Computed values

1. Al2InGaO6 (R3): DFT (PBE) hole effective mass (harmonic mean over directions) 1.681 m_e
2. KNa3Nb2O12Ta2 (P-4m2): LAK (remark: doubtful) hole effective mass (harmonic mean over directions) 1.619 m_e
3. O2PbZn (P4mm), two-dimensional (2D) nanosheet, 2 layers: r2SCAN+rVV10 hole effective mass (harmonic mean over directions) 0.546 m_e
4. Ca4Ge3SnSr4 (Pm): RPBE+D3 hole effective mass (harmonic mean over directions) 0.397 m_e
5. YSc2InN4 (I-4m2): RPBE hole effective mass (harmonic mean over directions) 0.344 m_e
6. zinc-blende CdS (F-43m): DFT (PBEsol) hole effective mass (harmonic mean over directions) 0.264 m_e, Hill-averaged shear modulus GH 17.51 GPa, polycrystalline Young's modulus (Hill) 47.98 GPa, C11 74.21 GPa, C12 54.92 GPa, C44 26.10 GPa; vs expt.: CdS (P63mc): hole mass = 0.8 m_e (density-of-states), shear modulus = 15 GPa, Young's modulus = 45 GPa
7. zinc-blende MgTe: PBE+D3 hole effective mass (harmonic mean over directions) 0.422 m_e
8. AlInO3 (Cm): r2SCAN+D3(BJ) hole effective mass (harmonic mean over directions) 2.788 m_e
9. Pb3ZrSn2O9 (Amm2): DFT (r2SCAN) hole effective mass (harmonic mean over directions) 0.985 m_e
10. BiSc3Se2Te4, two-dimensional (2D) nanosheet: DFT (PBE) hole effective mass (harmonic mean over directions) 0.452 m_e
11. BaSrZrTiO6 (F-43m): WC (remark: doubtful) hole effective mass (harmonic mean over directions) 1.198 m_e
12. 4H-CdI2 (P63mc): r2SCAN+D3(BJ) hole effective mass (harmonic mean over directions) 0.744 m_e